First-principles data

PBEsol on HSE06 geometries gives the silicon–bismuth complex (Si_i–Bi_Si) in diamond cubic Si in Fd-3m, #227 (charge 0, spin 1/2, about Cs symmetry, nucleus: Si with 4 Si at 2.29 to 2.45 Å and 1 Bi at 3.06 Å, part of the defect, 3.06 Å from the atom with the most spin) (remark: the isotropic part lacks core polarization) an A_iso(²⁹Si) of -7.47 MHz and an A_dip(²⁹Si) (A∥ = A_iso + 2A_dip) of -6.15 MHz. HSE gives the carbon–scandium complex (C_i–Sc_Si) in 4H-SiC (4H polytype, charge -2, spin 1/2, on the quasi-cubic site of Si, about Cs symmetry, nucleus: Si with 4 C at 1.73 to 1.88 Å, 1.73 Å from the atom with the most spin, mean of 2 alike) (remark: the isotropic part lacks core polarization) an A_iso(²⁹Si) of 13.9 MHz and an A_dip(²⁹Si) (A∥ = A_iso + 2A_dip) of -1.11 MHz.